Computed values

optPBE-vdW predicts that Co4P4Se3S (R3, no. 146) has a direction-averaged hole mass m_h (harmonic mean) of 0.466 m₀ and an enthalpy of mixing ΔH_mix from the P213 end members CoPS and CoPSe of 10.69 meV atom⁻¹.
DFT-PBEsol gives YScIn2N4 (Cm, no. 8) a direction-averaged hole mass m_h (harmonic mean) of 0.563 m₀, a G_VRH of 104.6 GPa, a Young's modulus E in the Hill approximation of 262.9 GPa, a Poisson's ratio from the Hill-averaged bulk and shear moduli of 0.257 and a polycrystalline longitudinal sound velocity of 6.821 km s⁻¹.
MS1 predicts that Rb2TiBr2Cl4 (I4/mmm, no. 139) (remark: doubtful) has a direction-averaged hole mass m_h (harmonic mean) of 1.602 m₀.
DFT-PBEsol gives HfGe2Si3N8 (R-3m, no. 166) a direction-averaged hole mass m_h (harmonic mean) of 0.496 m₀, a G_VRH of 166.4 GPa, a Young's modulus E in the Hill approximation of 406.8 GPa, a C11 of 502.3 GPa and a C12 of 136.0 GPa.
AM05 gives Sn2CN4 (Aea2) (remark: doubtful) a direction-averaged hole mass m_h (harmonic mean) of 2.660 m₀.
mBEEF gives GaB3N4 (P-43m, no. 215) a direction-averaged hole mass m_h (harmonic mean) of 0.643 m₀ and an enthalpy of mixing ΔH_mix from the F-43m end members BN and GaN of 346.9 meV atom⁻¹.
DFT-PBEsol gives Cu2HfSe3 (C2/m, no. 12) a direction-averaged hole mass m_h (harmonic mean) of 0.370 m₀, a G_VRH of 26.28 GPa, a Young's modulus E in the Hill approximation of 68.20 GPa, a Poisson's ratio from the Hill-averaged bulk and shear moduli of 0.298 and a polycrystalline longitudinal sound velocity of 3.492 km s⁻¹.
r2SCAN+D3(BJ) gives AuS2Cl (C2221, no. 20) (remark: doubtful) a direction-averaged hole mass m_h (harmonic mean) of 0.779 m₀.
DFT-PBEsol gives Ca6SSe5 (C2/m, no. 12) a direction-averaged hole mass m_h (harmonic mean) of 0.392 m₀, a G_VRH of 35.82 GPa, a Young's modulus E in the Hill approximation of 87.82 GPa, a highest zone-center phonon frequency of the computed cell of 258.6 cm^-1, a Poisson's ratio from the Hill-averaged bulk and shear moduli of 0.226 and a polycrystalline longitudinal sound velocity of 5.208 km s⁻¹.
DFT-PBEsol gives GdGa3O6 (C2/m, no. 12) (remark: doubtful) a direction-averaged hole mass m_h (harmonic mean) of 1.690 m₀.
AM05 gives CsInS2 (R-3m) (remark: doubtful) a direction-averaged hole mass m_h (harmonic mean) of 0.621 m₀.
r2SCAN+D3(BJ) predicts that ZrTiHfS6 (Cm, no. 8) has a direction-averaged hole mass m_h (harmonic mean) of 0.713 m₀.
DFT-PBEsol gives Pb3HgSTe3 (Pm, no. 6) a direction-averaged hole mass m_h (harmonic mean) of 0.233 m₀ and a highest zone-center phonon frequency of the computed cell of 209.7 cm^-1.
DFT-PBEsol gives GaAlSe3 (Cc) (remark: doubtful) a direction-averaged hole mass m_h (harmonic mean) of 0.485 m₀.
LAK gives barium metaniobate (Pbam, no. 55) (remark: doubtful) a direction-averaged hole mass m_h (harmonic mean) of 1.930 m₀.
DFT-r2SCAN gives BeCd3S2Te2 (R3m, no. 160) a direction-averaged hole mass m_h (harmonic mean) of 0.315 m₀.